Task: estimate the r²SCAN+rVV10 result for Hg3W8Se16 in P-3m1.
Answer: volume 22 Å^3/atom

Q: What does HSE06+D3 give for arsenic triselenide (As2Se3) in No. 5?
A: The formation energy from the elements is -0.1 eV/atom.
Experimentally, As2Se3 (monoclinic, P21/c) has a formation enthalpy of -102.5 kJ/mol (298.15 K).

Q: What does RPBE give for the (010) face of Sc2Nb5Ga3Al20 in No. 65 (slab: large)?
A: The RPBE-calculated oxygen adsorption energy ΔE_O* is -1.31 eV, the OH adsorption energy using the revised PBE functional of Hammer, Hansen and Nørskov is -1.05 eV and the relative adsorption energy Ead(O) − Ead(OH) at the RPBE level is -0.25 eV.

Task: estimate the HSE06 result for Pm4O5Se in No. 164 (remark: 4f levels left out).
Answer: computed minimum vertical gap between the valence and conduction bands 3.61 eV and computed SOC-corrected band gap 3.07 eV

Q: What does r²SCAN+rVV10 give for Cd3AsTe2 in Cmc21?
A: The volume is 32 Å^3/atom.

Q: What does r²SCAN+rVV10 give for MgZnI4 in No. 62?
A: The formation energy from the elements is -0.9 eV/atom.

Task: estimate the HSEsol result for Sr7HgSc16Se32 in No. 12.
Answer: density 4.59 g cm⁻³ and E_compound − E_competing phases 47 meV/atom

Q: What does r2SCAN give for the point defect V_Mg× in Mg9PdSi10P20 in No. 1?
A: The M_tot(with vacancy) − M_tot(pristine) is 0.00 μB.

Task: estimate the r2SCAN result for the (101) face of iron monoaluminide (FeAl) in No. 74.
Answer: electron work function 4.2 eV

Q: What does r2SCAN give for Sc2BrF5 in No. 123?
A: The volume is 19 Å^3/atom.

Task: estimate the r²SCAN+U result for the (210) face of Ni2NbBO6 in No. 62.
Answer: E_ads(H2O) on a metal or metalloid ion -1.27 eV, E_ads(CO) on a metal or metalloid ion -0.75 eV and adsorption energy difference (CO minus H2O) at a metal or metalloid cation site 0.52 eV

Q: What does r²SCAN+rVV10 give for Al4GeSb2Te in No. 121?
A: The static dielectric constant for point-charge screening is 11.9.

Task: estimate the r²SCANh result for TiZn16Sn15As8P24 in No. 1.
Answer: computed SOC-corrected band gap 1.51 eV, density 4.75 g cm⁻³ and E_compound − E_competing phases 22 meV/atom

Task: estimate the r2SCAN result for HgBeF4 in No. 31.
Answer: B0 64 GPa

Q: What does r²SCAN+rVV10 give for Au3GeTe4 in No. 121?
A: The density is 8.20 g cm⁻³, the E_compound − E_competing phases is 83 meV/atom, the cohesive energy per atom is 3.19 eV/atom and the density of states at the Fermi level is 0.43 per eV per atom.

Task: estimate the HSE06, as a correction to r²SCAN+rVV10 result for the (301) face of K2Pb2O3 in No. 199 (against: GaAs) (remark: from the mean of two faces 0.3 eV apart; about 1.0 eV more on a face of like energy).
Answer: HSE06 ionization potential 3.27 eV and depth of the HSE06 conduction band minimum below the vacuum level 1.00 eV

Task: estimate the HSE06 result for BaSn(BO3)2 in R-3.
Answer: computed VBM–CBM gap 5.7 eV

Task: estimate the r²SCAN+rVV10 result for BaIrSn in No. 129.
Answer: area-averaged γ of the equilibrium crystal shape (ECS) 0.53 J/m2, relative area of the most exposed facet family in the Wulff construction 44 %, flatness of the Wulff construction 2.1, elongation of the equilibrium crystal shape 1, Wulff shape sphericity Ψ 0.84 and nanoparticle formation energy (size 5 nm) -0.378 eV/atom

Q: What does r2SCAN give for Pd3Bi4 in No. 12?
A: The formation energy from the elements is -0.2 eV/atom.

Q: What does r2SCAN give for the (103) surface of TaRe2 in I4/mmm?
A: The specific surface energy is 3.0 J/m2.

Q: What does r2SCAN give for Mn4AlB5 in Cmcm?
A: The density is 5.68 g cm⁻³, the E_compound − E_competing phases is 47 meV/atom, the cohesive energy per atom is 5.10 eV/atom and the density of states at the Fermi level is 0.31 per eV per atom.

Task: estimate the r2SCAN result for Sc2Bi2N in No. 164.
Answer: magnetization M 0.0 Bohr magnetons per atom

Q: What does r²SCAN+U give for the point defect V_O× in Li3Mn2TaO6 in No. 70?
A: The M_tot(with vacancy) − M_tot(pristine) is 0.00 μB.

Q: What does r2SCAN give for the (114) surface of BeSi3As2 in I-4m2?
A: The specific surface energy is 1.2 J/m2.